Calculated properties

With HSE06, we obtain for orthorhombic CsNaTiO3 (Cmcm) (remark: without LO-TO splitting) a highest phonon wavenumber at q = 0 (without LO–TO splitting) of 824 cm⁻¹.
Calculations on triclinic Gd2W4O15 (P-1) with r²SCAN+U+rVV10 (remark: without LO-TO splitting) yield a highest phonon wavenumber at q = 0 (without LO–TO splitting) of 985 cm⁻¹.
With r²SCAN, we obtain for orthorhombic strontium zincate (Pnma) (remark: without LO-TO splitting) a highest phonon wavenumber at q = 0 (without LO–TO splitting) of 645 cm⁻¹.
With r²SCAN+U, we obtain for orthorhombic MgV4O10 (Amm2) (remark: without LO-TO splitting) a highest phonon wavenumber at q = 0 (without LO–TO splitting) of 1095 cm⁻¹.
Calculations on monoclinic Ca2InRuO6 (C2/m) with r²SCAN (remark: without LO-TO splitting) yield a highest phonon wavenumber at q = 0 (without LO–TO splitting) of 755 cm⁻¹.
With r²SCAN, we obtain for monoclinic Gd2ZrO5 (P21/c) (remark: without LO-TO splitting) a highest phonon wavenumber at q = 0 (without LO–TO splitting) of 733 cm⁻¹.
With r²SCAN, we obtain for GaNb3O9 (Pmc21) (remark: without LO-TO splitting) a highest phonon wavenumber at q = 0 (without LO–TO splitting) of 991 cm⁻¹.
Calculations on orthorhombic BiScS3 (Pnma) with r²SCAN (remark: without LO-TO splitting) yield a highest phonon wavenumber at q = 0 (without LO–TO splitting) of 355 cm⁻¹.
Calculations on tetragonal Ag2MnGeSe4 (I-4) with r²SCAN (remark: without LO-TO splitting) yield a highest phonon wavenumber at q = 0 (without LO–TO splitting) of 258 cm⁻¹.
With HSE06, we obtain for monoclinic NaTa3O8 (P21/c) (remark: without LO-TO splitting) a highest phonon wavenumber at q = 0 (without LO–TO splitting) of 942 cm⁻¹.
Calculations on rhombohedral sodium cyanate (R3m) with HSE06+D3 (remark: without LO-TO splitting) yield a highest phonon wavenumber at q = 0 (without LO–TO splitting) of 2319 cm⁻¹.
Calculations on orthorhombic Cs3HgI5 (Pbca) with r²SCAN+rVV10 (remark: without LO-TO splitting) yield a highest phonon wavenumber at q = 0 (without LO–TO splitting) of 144 cm⁻¹.